First-principles data

We ran r²SCAN-D4//PBE0-D3(BJ) on the gas-phase reaction ZnCl(NC4H8) → ZnCl + NC4H8 (NC4H8: pyrrolidino) (remark: not checked against measurements) and found that its enthalpy of bond dissociation at 298 K is 249.0 kJ mol⁻¹.

We ran ωB97M(2)//PBE0-D3(BJ) on the gas-phase reaction GaMe2(NCO) → GaMe2 + NCO (remark: not checked against measurements) and found that its enthalpy of bond dissociation at 298 K is 461.9 kJ mol⁻¹.

We ran ωB97M(2)//PBE0-D3(BJ) on the gas-phase reaction SnCl4(AsH3) → SnCl4 + AsH3 (remark: not checked against measurements; a ligand is only loosely held) and found that its enthalpy of bond dissociation at 298 K is 6.3 kJ mol⁻¹.

We ran r²SCAN-D4//PBE0-D3(BJ) on the gas-phase reaction InCl2(OEt) → InCl(OEt) + Cl (remark: not checked against measurements) and found that its enthalpy of bond dissociation at 298 K is 353.8 kJ mol⁻¹.

When the gas-phase reaction MoCl5(CO) → MoCl5 + CO is calculated with CCSD(T)//PBE0-D3(BJ), the enthalpy of bond dissociation at 298 K is 28.0 kJ mol⁻¹.

We ran r²SCAN-D4//PBE0-D3(BJ) on the gas-phase reaction Pt(iPrCp)2 → Pt(iPrCp) + iPrCp (remark: not checked against measurements) and found that its enthalpy of bond dissociation at 298 K is 312.4 kJ mol⁻¹.

We ran r²SCAN-D4//PBE0-D3(BJ) on the gas-phase reaction Ir(dmp)3 → Ir(dmp)2 + dmp (dmp: 3-dimethylaminopropyl) (remark: not checked against measurements) and found that its enthalpy of bond dissociation at 298 K is 263.9 kJ mol⁻¹.

When the gas-phase reaction Ru(PhEt)(cod) → Ru(PhEt) + cod (PhEt: ethylbenzene, cod: 1,5-cyclooctadiene) is calculated with PBE0-D3(BJ) (remark: not checked against measurements), the enthalpy of bond dissociation at 298 K is 360.5 kJ mol⁻¹ and the reaction entropy ΔSr (298 K, 1 bar) is 232 J/(mol K).